Crystal & Space group & System & Method & E$_f$ [eV] \\
\hline
monoclinic Ag$_2$Rb$_2$Se$_4$Th & C2/m, monoclinic & neutral selenium-on-silver antisite, relative to the pure elements, supercell of 27 atoms & r2SCAN meta-GGA & 1.26 \\